Compound, Symmetry, Case, Functional, Remark, Result
Rb2PbCd2Se4, C2/m, +1% uniaxial strain along [010], PBEsol, without LO-TO splitting, highest phonon wavenumber at q = 0 (without LO–TO splitting) 198 1/cm
GaTaO4, C2/m, -, PET-OMAD-S (machine-learned potential), -, mean atomic volume 12.5 A^3/atom
Ca3In3S3ICl2, Cm, -, mTASK, doubtful, CBM effective mass 1.02 m₀
Fr4AuBr3, "Cmmm, no. 65", -, r2SCANh, -, computed band-gap energy 3.87 eV
Mn3PtC, "P-4m2, no. 115", fixed Mn3PtN cell, MS-B86bl, -, magnetic moment 0.00 Bohr magnetons per atom
Ga2Al2P3Sb, Amm2, -, r2SCAN+rVV10, -, computed min. direct gap 0.513 eV
cristobalite-type boron arsenate, "I-4, no. 82", +1.2% biaxial strain parallel to (110), GW (G0W0 from r2SCAN), -, computed min. direct gap 8.494 eV
MgBi2F12, "P-1, no. 2", -, PET-MAD-S 1.6+D3(BJ) (machine-learned potential), -, formation energy per atom -2.39 eV/atom